La3PdCu2In3 (P-62m) by r²SCAN → ε_2^inter(3 eV) 11, ε_2^inter(5 eV) 6.4
Ag2Br6Pu (P21/c, monoclinic) by r²SCAN+rVV10 → hole effective mass along b 1.6 m_0, hole effective mass along a direction 17° from [10−1] 1.7 m_0, effective mass of holes at 21° to the ab-plane normal 9.1 m_0
As2NiSc2 (P63mc, hexagonal) by r²SCAN → real part of the relative permittivity at 633 nm 6.7, imaginary part of the dielectric function at 633 nm 15
KO6Te2Y (Pnma, orthorhombic) by r²SCAN → m_e* 1.70 m_0
Ta4NbMo3 (Pmmm) by r²SCAN → real part of the relative permittivity at 633 nm -3.0, imaginary part of the dielectric function at 633 nm 16
KPbCoCl5 (C2/c) by r²SCAN+U+rVV10 → principal EFG component V_zz at the K site 2.09 ×10²¹ V/m², η_Q(K) 0.48, magnitude of e²qQ/h at the K site 3.04 MHz, maximum potassium nuclear quadrupole resonance (NQR) frequency 1.58 MHz, principal EFG component V_zz at the Pb site -20.0 ×10²¹ V/m², η_Q(Pb) 0.26
HfNbPdTi (P4mm, tetragonal) by r²SCAN → intensity reflection coefficient at 450 nm 50 %, intensity reflection coefficient at 550 nm 61 %, intensity reflection coefficient at 633 nm 63 %, intensity reflection coefficient at 650 nm 64 %
Ba4Sb4Se11 (Pnnm, orthorhombic) by r²SCAN+rVV10 → E_hull 0.0 meV/atom, energy of cohesion 3.85 eV per atom, calculated density 5.50 g/cm³, heat of formation with spin-orbit effects included -1.220 eV per atom
AuIrSr6 (C2/m, monoclinic) by r²SCAN+rVV10 → compression modulus 18 GPa
CoGa2Y (Pnma, orthorhombic) by r²SCAN → intraband plasma frequency 2.54 eV, root-mean-square Fermi velocity 2.88 ×10⁵ m/s, ρ·λ 23.0 ×10⁻¹⁶ Ω m², min. plasma freq. 1.53 eV, max. plasma freq. 3.38 eV, resistivity scaling figure of merit ρλ for the best axis 13.0 ×10⁻¹⁶ Ω m²
ScGa4 (Imma) by r²SCAN → V/N 17.1 Å³/atom
Cl6PbTlY (P-31c, trigonal) by r²SCAN+rVV10 → Y–Cl nearest-neighbor distance 2.64 Å, Pb–Cl nearest-neighbor distance 2.89 Å, Tl–Cl nearest-neighbor distance 3.16 Å
C22H19NOSe (P1) by r²SCAN+rVV10 → K/μ 2.97, P-wave velocity V_P 3.30 km/s, transverse sound velocity 1.59 km/s, average speed of sound 1.79 km/s, θ_Debye 248 K, glass limit of κ_lat 0.78 W/mK
NaTl3(SeO3)2 (P-3m1) by r²SCAN → effective hole mass parallel to the ab plane 4.8 m_0, hole effective mass along c 0.87 m_0
Fe2O5Sr2 (Pbam, orthorhombic) by r²SCAN+U → hole effective mass along b 2.6 m_0, hole effective mass along c 4.4 m_0, hole effective mass along a 4.9 m_0
Pd5Si2Y2 (P4/mmm, tetragonal) by r²SCAN → V/N 17.1 Å³/atom
Mg2Nd (Fd-3m, cubic) by r²SCAN → intensity reflection coefficient at 450 nm 56 %, intensity reflection coefficient at 550 nm 50 %, intensity reflection coefficient at 633 nm 56 %, intensity reflection coefficient at 650 nm 58 %
AgCaIn3 (I4mm, tetragonal) by r²SCAN → average volume of calcium atoms by Bader partitioning 16.4 Å3, average volume of silver atoms by Bader partitioning 27.0 Å3, average volume of indium atoms by Bader partitioning 27.9 Å3
GeMnRuTi (I-4m2, tetragonal) by r²SCAN → product of resistivity and electron mean free path along the least favourable axis 65.8 ×10⁻¹⁶ Ω m²
Mg8PbBi6 (R-3) by r²SCAN+rVV10 → V/N 28.6 Å³/atom
Ni7Ti (Fm-3m, cubic) by r²SCAN → ε_2^inter(0.5 eV) 79, ε_2^inter(0.75 eV) 67, ε_2^inter(1 eV) 63, ε_2^inter(1.25 eV) 57, ε_2^inter(1.5 eV) 39, ε_2^inter(2 eV) 27
ClCrGd8Te13 (Cmc21, orthorhombic) by r²SCAN+rVV10 → occupied Te 5s band centre relative to E_F -11.10 eV, Te 5p orbital occupancy per atom 4.5, occupied Te 5p band centre relative to E_F -2.68 eV, Cl 3p orbital occupancy per atom 5.4, occupied Cl 3p band centre relative to E_F -5.41 eV
Br8H2KRe (P-1, triclinic) by r²SCAN+rVV10 → modulus of the Re atomic spin moment with SO coupling 1.33 Bohr magnetons, net spin magnetisation including spin-orbit coupling 1.94 μB per formula unit
CaCl2Fr2I2 (I4/mmm, tetragonal) by r²SCAN+rVV10 shifted to the HSE06 gap → direct-transition absorption onset at α = 1 × 10⁴ cm⁻¹ 5.25 eV, calculated onset energy in excess of the band gap E_g 0.05 eV, direct-transition absorption onset at α = 10 × 10⁴ cm⁻¹ 5.70 eV, direct absorption coefficient at 589 nm 0.00 per μm, ideal solar cell efficiency η (thickness L = 0.5 μm, direct absorption) 0.0 %